DFT results

## monoclinic Cr5 Ni1 Te8 in P2/m, -1% (001) biaxial strain
MACE-MPA-0 (machine-learned potential) results
energy difference ΔE with respect to the unstrained lattice: 1.216 meV atom⁻¹
average in-plane stress (tensile positive): -0.818 GPa

## orthorhombic C1 Ge3 Nb2 Si2 in Cmm2
MS-B86bl results
electronic DOS in a window of about ±0.2 eV centered on the Fermi energy: 0.582 states/eV per atom